Calculated properties

| Crystal | Symmetry | Method | Density of states within about 0.2 eV of the Fermi level [states/eV per atom] | Mean Fermi velocity [10⁵ m/s] |
|---|---|---|---|---|
| BaCu2 | P6/mmm, #191 | mBEEF | 0.427 | 5.340 |